DFT results

One impact of a neutral 25 eV H atom on bare (110) face of W (incident along the normal, on a line that passes 0.87 Å from W at the top and 0.84 Å from W 2.1 Å below the top, slab at 0 K) was studied in r²SCAN molecular dynamics (remark: one trajectory, not a mean; leaves out the loss to the electrons, which may be larger), where its E_kin of the remaining atoms at the final time step (56 fs) equals 0.84 eV, its rise in the system's potential energy when the run ends at 56 fs equals 1.07 eV and its heat carried away to the surrounding material via damping during the entire 56 fs simulation equals 0.01 eV.
B on Si's site with added H near the interface of nitrided SiO2 on the polar faces of 4H-SiC (3.7 Å into the 4H-SiC from interface 1, the Si face, (0001), of 4H-SiC against nitrided SiO2) was studied in DFT-HSE06 (remark: one site in one model; one charge is only metastable; this method missed its lab check), where its ε(0/-1) − E_VBM, 4H-SiC equals 3.51 eV.